According to r2SCAN with HSE06 band edges, a Ni-for-Mg substitution (Ni_Mg) in SrMg2S3 in P-3m1 (at the allowed chemical potentials that minimize its formation energy) has a formation energy in the +2 charge state with the Fermi level at the valence band maximum of -0.22 eV, a formation energy in the +1 charge state with the Fermi level at the valence band maximum of 0.09 eV, a formation energy in the 0 charge state with the Fermi level at the valence band maximum of 0.64 eV, a formation energy in the -1 charge state with the Fermi level at the valence band maximum of 3.06 eV and a formation energy in the -2 charge state with the Fermi level at the valence band maximum of 6.19 eV.

According to r2SCAN+rVV10, the (101) La4AsSe3 surface in I4/mmm (top layer LaSe, then LaSe and LaAs and, on the other side, top layer LaSe, then LaAs) has a mean specific surface energy of 1.02 J/m^2 and a directionally averaged mean tensile surface stress f of 0.8 N/m.